First-principles data

B at the Σ3 (112)[1-10] coherent twin boundary in bcc W, interstitial impurity, 8.13 impurity atoms per nm² by PBEsol with spin–orbit coupling + Landauer transport (remark: the same calculation in r2SCAN missed its lab check on pure metals' clean boundaries; may not be converged) -> solute-induced increase in specific grain boundary resistance 0.3 fΩ m², resistance–area product (RA) 1.49 fΩ m², average electron reflection coefficient 53.8 %, Landauer G/A 0.3612 ×10¹⁵ S/m²